formula; case; functional; remark; thermodynamic threshold (T = 0 K) [eV]
the gas-phase dissociative electron attachment e⁻ + WOF → WO + F⁻; -; CCSD(T)//ωB97X-D3(BJ); "not checked against measurements; a ground state's spin is unsure"; 2.39
IrF3 + Cl⁻ channel of DEA to gaseous IrF3Cl; -; B2GP-PLYP-D3(BJ)//ωB97X-D3(BJ); not checked against measurements; -0.62
gas-phase dissociative ionization e⁻ + WF6(NMe3) → WF5(NMe3)⁺ + F + 2 e⁻; -; B2GP-PLYP-D3(BJ)//ωB97X-D3(BJ); not checked against measurements; 11.45
SiBrI⁻ + Cl dissociation channel of electron attachment to an isolated SiClBrI molecule; -; B2GP-PLYP-D3(BJ)//ωB97X-D3(BJ); not checked against measurements; 1.32
MnBr2 + Br⁻ channel of DEA to gaseous MnBr3; -; ωB97M-V//ωB97X-D3(BJ); not checked against measurements; -2.24
dissociative electron ionisation of an isolated HfClBr2 molecule giving neutral HfBr2, Cl⁺ and 2 outgoing electrons; -; PBE0-D3(BJ)//ωB97X-D3(BJ); not checked against measurements; 18.20
gas-phase dissociative ionization e⁻ + HfEtCl3 → HfEtCl2⁺ (rearranged) + Cl + 2 e⁻; -; r2SCAN-D4//ωB97X-D3(BJ); not checked against measurements; 12.16
formation of the CoCl⁺/NH2⁻ ion pair in electron collisions with free CoCl(NH2) molecules; -; ωB97M-V//ωB97X-D3(BJ); not checked against measurements; 11.35
gas-phase dissociative electron attachment e⁻ + AlMeBr2 → AlMeBr + Br⁻; -; PBE0-D3(BJ)//ωB97X-D3(BJ); not checked against measurements; 1.01
gas-phase dissociative ionization e⁻ + AsH(vinyl) → As(vinyl)⁺ + H + 2 e⁻; -; B2GP-PLYP-D3(BJ)//ωB97X-D3(BJ); not checked against measurements; 11.01
the gas-phase dissociative ionization e⁻ + Si(SiH3)Cl3 → Si(SiH3)Cl2⁺ + Cl + 2 e⁻; -; r2SCAN-D4//ωB97X-D3(BJ); not checked against measurements; 11.88
gas-phase ion-pair formation e⁻ + nBuOH → CH2CH2OH⁺ (rearranged) + C2H5⁻ + e⁻; parent molecule: 1-butanol; B2GP-PLYP-D3(BJ)//ωB97X-D3(BJ); not checked against measurements; 10.33